First-principles data

orthorhombic Ti2Zn5Si(100) surface (Pbam, orthorhombic), 8.2 Å film by PBEsol → E_vac − EF 3.60 eV
RuSn4 (Ccce), (110) surface, 5.5 Å film by PBEsol → E_vac − EF 4.47 eV
tetragonal Nb4WGe3(100) surface (I4/mcm, tetragonal), 10.0 Å film by HSE06 → E_vac − EF 4.24 eV
monoclinic ordered Hf0.5Ti0.5Ni(100) surface (P21/m, monoclinic), 4.7 Å film by PBEsol → E_vac − EF 3.90 eV
Au5Cu, (100)-cut slab, about 10 Å thick by HSE06 (remark: doubtful: this k-mesh is coarse for a metal) → E_vac − EF 4.91 eV
HfSe (I41md), (100) surface, 7.0 Å film by r2SCAN → E_vac − EF 4.30 eV
rhombohedral Ta3W(0001) surface (R-3m, rhombohedral), 3.8 Å film by HSE06 → E_vac − EF 3.78 eV
tetragonal Ti5InBi2(101) surface (I4/mcm, tetragonal), 12.0 Å film by r2SCAN → E_vac − EF 3.96 eV
orthorhombic VOF(100) surface (Pnma, orthorhombic), 10.5 Å film by LDA → E_vac − EF 4.49 eV
cubic TiTaWAl(110) surface (F-43m, cubic), 4.5 Å film by r2SCAN → E_vac − EF 4.27 eV
SrScAs (P4/nmm), (100) surface, 14.9 Å film by r2SCAN → E_vac − EF 3.18 eV
Sc4TiSb5, (001)-cut slab, about 14 Å thick ({100} on the underlying cubic axes), with Y for the outermost Sc by r2SCAN → E_vac − EF 4.00 eV
cubic VW3(110) surface (Fm-3m, cubic), 8.8 Å film by PBEsol → E_vac − EF 4.86 eV
trigonal PtCu4Ga(11-20) surface (P-3m1, trigonal), 4.1 Å film by PBEsol → E_vac − EF 4.65 eV
CaCuAs (P-6m2), (11-20) surface, 10.2 Å film by PBEsol → E_vac − EF 3.75 eV
rhombohedral Sn2Te3 (R-3m, rhombohedral), two-dimensional (2D) nanosheet, 3 layers by MS1 → E_vac − EF 4.81 eV